DFT results

Task: estimate the HISS result for the (10-10) surface of CsMgBr3 (P63/mmc) (13.1 Å film).
Answer: ionization potential 7.02 eV

Task: estimate the r2SCAN result for the Zr_{Sc} defect (site 1 of 3) in Sc2S3 (R-3) (1 in 12).
Answer: substitution energy 1.19 eV

Task: estimate the HSE06 result for the (11-20) perovskite LaNiO3 surface (R-3c) (8.1 Å film).
Answer: net magnetic moment 0.20 μB per atom

Q: What does r2SCAN+rVV10 give for the Cl_{Te} defect (12-fold site) in keithconnite (Pd20Te7) (1 in 14)?
A: The density of states within about 0.4 eV of the Fermi level is 0.450 states/eV per atom.

Task: estimate the r2SCAN+rVV10 result for the (110) HfCoNiGa surface (F-43m) (4.2 Å film).
Answer: spin polarisation near the Fermi level 9.85 % and largest spin moment on one atom 1.239 μB

Task: estimate the PET-OMat-S (machine-learned potential) result for a neutral Ru vacancy in LiSr2RuO6 (Fm-3m) (40-atom cell, from the pure elements).
Answer: formation energy 10.78 eV

Task: estimate the PET-OMat-S (machine-learned potential) result for the (110) surface of VRh4Pt4 (I4/mmm) (5.8 Å film).
Answer: surface energy 2.02 J/m²

Task: estimate the HSE06 result for the neutral v_{La} defect in La2Ni4P3 (I-4m2) (36-atom cell, from the pure elements) (remark: doubtful: it includes the strain energy of another functional's geometry).
Answer: formation energy 5.00 eV

Task: estimate the BEEF-vdW result for La5InSe4 (I4/m).
Answer: density of states within about 0.2 eV of the Fermi level 0.553 states/eV per atom

Q: What does r2SCAN give for TiAg4Al (Cmmm)?
A: The density of states within about 0.4 eV of the Fermi level is 0.432 states/eV per atom.

Task: estimate the HSEsol result for ordered V3Te0.5Se0.5 (Pm-3) (remark: doubtful: it includes the strain energy of another functional's geometry).
Answer: energy of mixing from V3Te and V3Se in the Pm-3n structure 25.46 meV/atom

Task: estimate the r2SCAN result for the Cd_{Au} defect in YAu2 (I4/mmm) (1 in 18).
Answer: lattice constant a 3.730 Å, lattice constant c 9.055 Å, mean distance from the doped site to its 10 nearest neighbours 3.047 Å and change in volume per atom 0.673 %

Q: What does PBEsol give for the (100) PbFCl-type HoSF surface (7.5 Å film)?
A: The calculated band gap is 0.34 eV.

Q: What does PBEsol+D3(BJ) give for Pb substituting for Ga in GaAl5 (P-3m1) (1 in 4)?
A: The density of states within about 0.4 eV of the Fermi level is 0.421 states/eV per atom.

Q: What does PBEsol give for the (100) Bi2Se3 surface (P21/m) (14.4 Å film)?
A: The electron affinity is 4.61 eV.

Task: estimate the PBEsol result for the Cu_{Ni} defect (site 2 of 3) in PtNi3Ge4 (Pm) (16.7% Cu).
Answer: density of states within about 0.4 eV of the Fermi level 0.333 states/eV per atom

Task: estimate the LDA result for the (010) IrNi5Zn6 surface (Cmmm) (18.3 Å film).
Answer: density of states within about 0.2 eV of the Fermi level 0.418 states/eV per atom

Task: estimate the HSE06 result for the neutral v_{Mo} defect (next to 8 Mo) in TaMo2 (P4/mmm) (24-atom cell).
Answer: density of states within about 0.4 eV of the Fermi level 0.542 states/eV per atom

Q: What does r2SCAN give for ordered W0.5Mo0.5 (P4/nmm)?
A: The density of states within about 0.4 eV of the Fermi level is 0.516 states/eV per atom.

Task: estimate the HSE06 result for the neutral Va_{Ta} defect (site 3 of 4) in Ta4NbV3C4 (P3m1) (48-atom cell).
Answer: calculated gap between filled and empty levels 0.000 eV

Task: estimate the r2SCAN+SOC result for the (0001) Ba3RuN3 surface (P63/m) (5.5 Å film).
Answer: work function 2.24 eV

Task: estimate the r2SCAN result for V2Mo2Al3 (R-3m).
Answer: density of states within about 0.2 eV of the Fermi level 0.753 states/eV per atom

Task: estimate the DD-r2SCANH result for the neutral As_{Al} defect (site 1 of 4) in ordered Ga0.125Al0.875As (Amm2) (64-atom cell).
Answer: calculated gap between filled and empty levels 1.137 eV

Q: What does r2SCAN+D3(BJ) give for the (10-10) TiV2 surface (P63/mmc) (8.7 Å film)?
A: The calculated band gap is 0.00 eV.